Simulation summary

Within r²SCAN, NbAuAl (Cmcm) is found to have a V/N of 16.7 Å^3/atom.
Within HSE, CaLaRhPt (Amm2) is found to have an enthalpy of formation of -0.90 eV per atom.
Within GGA-PBEsol, Ag$_{3}$Pt (I4/mmm) is found to have an intrinsic resistivity at 300 K of 2.5 μΩ-cm.
Within r²SCAN, CsAgOsO$_{4}$ (I$\bar{4}$) is found to have a minimum optical phonon frequency ω$_{min}$ at the Γ point (imaginary modes negative) of 51.72 1/cm.
Within r²SCAN+rVV10, 2H-MoTe$_{2}$ (under 1 GPa) is found to have a relative volume change of -2.586 %.
PtCd$_{2}$ (Fm$\bar{3}$m) was studied in SOGGA (remark: without LO-TO splitting), where its highest-frequency Γ mode without LO–TO splitting equals 146 1/cm.
Within DFT-LDA, Sr2RhAuN (P4/mmm) is found to have an enthalpy of formation of -0.79 eV per atom.
Within DFT-LDA, Zr2S3Te (P3m1) is found to have a V/N of 23.2 Å^3/atom.
Within BLYP, AgSb (P2$_{1}$/m) is found to have an electronic density of states near the Fermi level (within about 0.2 eV) of 0.382 states/eV per atom, a ⟨v$_{F}$⟩ of 9.707 10⁵ m/s, a polarization-averaged intraband plasma energy of 7.568 eV and a direction-averaged ρλ of 9.611 10⁻¹⁶ Ω m².
Within r²SCAN+SOC, Ga$_{4}$P$_{3}$N (Pm$\bar{3}$m) is found to have an enthalpy of formation of 0.21 eV per atom.
Within r²SCAN, H-phase Ti$_{2}$AlC is found to have an enthalpy of formation of -0.83 eV per atom.
InGa$_{3}$N$_{3}$As (P3m1) was studied in HSE, where its minimum optical phonon frequency ω$_{min}$ at the Γ point (imaginary modes negative) equals 59.68 1/cm.
Within MACE-MPA-0 (machine-learned potential), BiNbO$_{4}$ (C2/c) ((001) in-plane biaxial strain of -2%) is found to have a strain energy of 5.877 meV/atom and a mean in-plane stress (negative in compression) of -3.632 GPa.
Within HSE, HgZn$_{4}$Te$_{5}$ (I$\bar{4}$m2) (under 2 GPa) is found to have a relative volume change of -3.885 %.
Within HSE06+D3(BJ), Zr$_{2}$SnPtSe$_{8}$ (P3m1) is found to have a computed direct band gap of 1.176 eV.
Within rev-vdW-DF2, HfSnS$_{4}$ (C2/c) is found to have an average electron effective mass of 0.68 m_0.
Within OFR2, 2H-WTe$_{2}$ (P6$_{3}$/mmc) (remark: doubtful: it includes the strain energy of another functional's geometry) is found to have an energy per atom referenced to the R3m structure of -3.92 meV/atom.
Within GGA-PBEsol, PbSnSTe (P2/m) is found to have a V/N of 28.2 Å^3/atom.
Y$_{6}$AsPSe$_{4}$ (C2/m) was studied in PET-OMAD-S (machine-learned potential), where its V/N equals 22.9 Å^3/atom.
CrCo$_{3}$ (Pm$\bar{3}$m) was studied in r²SCAN, where its V/N equals 11.6 Å^3/atom.
BaCaSbH (P$\bar{6}$m2) was studied in GGA-PBEsol, where its maximum phonon frequency at Γ (simulation cell) equals 860.0 1/cm.
Within HISS+SOC, GaAl$_{4}$N$_{2}$P$_{3}$ (I$\bar{4}$m2) ((001) in-plane biaxial strain of +1.6%) is found to have a computed direct band gap of 1.155 eV, a strain energy of 4.620 meV/atom and a mean in-plane stress (negative in compression) of 2.924 GPa.
Within r²SCAN, Zr4C5 (I4/m) (on the lattice of Ti4C5) is found to have a minimum optical phonon frequency ω$_{min}$ at the Γ point (imaginary modes negative) of -110.0 1/cm.
Within r²SCAN, Zn$_{5}$SSe$_{4}$ (R3m) (remark: without LO-TO splitting) is found to have a highest-frequency Γ mode without LO–TO splitting of 317 1/cm.